{"compound": "Cs2PdSb2", "space_group": "C2/c, no. 15", "system": "Ir at the Pd position, 1/6 substitution", "method": "r²SCAN", "unit-cell parameter a [Å]": 7.663, "b-axis length [Å]": 15.37, "cell length c [Å]": 6.760, "⟨d⟩ from the doped site to its 4 NNs [Å]": 2.655, "change in average atomic volume [%]": -0.645}
{"compound": "Be3ZnTe4", "space_group": "P-43m", "system": "S substituting for Te, 1 in 32", "method": "r²SCAN", "unit-cell parameter a [Å]": 5.752, "⟨d⟩ from the doped site to its 4 NNs [Å]": 2.251, "change in average atomic volume [%]": -1.215}
{"compound": "Au6Ag2Zn3", "space_group": "C2/m, no. 12", "method": "r²SCAN", "unit-cell parameter a [Å]": 9.712, "b-axis length [Å]": 3.588, "cell length c [Å]": 10.87, "mass per unit volume [g/cc]": 14.57, "mean distance to the closest neighbouring atom [Å]": 2.705, "conventional unit cell angle β [degrees]": 106.5}
{"compound": "ZnAl", "space_group": "P4/mmm, no. 123", "system": "Cu at the Zn position, 1/16 substitution", "method": "r²SCAN", "unit-cell parameter a [Å]": 2.793, "cell length c [Å]": 3.895, "⟨d⟩ from the doped site to its 12 NNs [Å]": 2.744, "change in average atomic volume [%]": -0.837}
{"compound": "Nb3MoCN2", "space_group": "Immm, no. 71", "method": "r²SCAN", "unit-cell parameter a [Å]": 4.382, "b-axis length [Å]": 4.401, "cell length c [Å]": 8.558, "mass per unit volume [g/cc]": 8.345, "mean distance to the closest neighbouring atom [Å]": 2.142, "minimum nearest-neighbour distance [Å]": 2.135}
{"compound": "fluorite-type cobalt disilicide", "space_group": "Fm-3m, no. 225", "system": "Ir at the Co position, 1/8 substitution", "method": "r²SCAN", "unit-cell parameter a [Å]": 5.361, "⟨d⟩ from the doped site to its 8 NNs [Å]": 2.428, "change in average atomic volume [%]": 2.619}
{"compound": "wolframite-type magnesium tungstate", "system": "Ni at the Mg position, 1/8 substitution", "method": "HSE06", "unit-cell parameter a [Å]": 4.682, "b-axis length [Å]": 5.683, "cell length c [Å]": 4.915, "⟨d⟩ from the doped site to its 6 NNs [Å]": 2.082, "change in average atomic volume [%]": -0.275}
{"compound": "Zr4NbC5", "space_group": "I4/mmm, no. 139", "system": "W at the Zr position (site 2 of 2), 12.5% W doping", "method": "r²SCAN", "unit-cell parameter a [Å]": 3.270, "cell length c [Å]": 23.09, "⟨d⟩ from the doped site to its 6 NNs [Å]": 2.277, "change in average atomic volume [%]": -2.542}